When an O atom (bonded to 1 In, 1 Ga and 1 Zn; 3.37 Å from the defect) at an O vacancy holding two H (charge 0; as two H on metals; the missing O was bonded to 2 In and 1 Ga; nearest metals In at 2.0 Å, Ga at 2.0 Å, In at 2.9 Å, Ga at 3.6 Å and Ga at 3.9 Å) in amorphous InGaZnO4 is calculated with r2SCAN (remark: such values missed their lab check; a learned potential made the glass; includes a lasting rearrangement of the glass), the electric quadrupole coupling constant C_Q of the O-17 nucleus is 5.92 MHz and the asymmetry ηQ of the quadrupole coupling tensor is 0.50.
We ran r²SCAN with HSE06 band edges on the point defect Cl_O in cubic ceria (remark: a further charge may be stable; this method missed its lab check) and found that its only thermodynamically stable charge state is 1 e.